DFT results

Task: estimate the GGA-PBEsol result for wurtzite AlN with 8.33% Li and 16.7% Ti on the cation sublattice (no applied stress, one SQS realization with cell contents Al36Ti8Li4N48).
Answer: piezoelectrically stiffened longitudinal sound velocity along the c axis 9.05 km s⁻¹

Q: What does r²SCAN give for wurtzite Al0.67Sc0.33N in which Be replaces 8.33% of the cations and O replaces 8.33% of the anions (no applied stress, one SQS realization with cell contents Al28Sc16Be4N44O4)?
A: The piezoelectrically stiffened longitudinal sound velocity along the c axis is 8.60 km s⁻¹.

Q: What does r²SCAN give for wurtzite Al0.75Sc0.25N with Ga on 33.3% of the cation sites (stress-free, one quasi-random Al20Ga16Sc12N48 cell)?
A: The piezoelectrically stiffened longitudinal sound velocity along the c axis is 8.31 km s⁻¹.

Q: What does LDA give for wurtzite-type GaN with boron substituted on 8.33% of the cation sites (no applied stress, one SQS realization with cell contents Ga44B4N48) (remark: not checked against measurements)?
A: The piezoelectrically stiffened longitudinal sound velocity along the c axis is 8.32 km s⁻¹.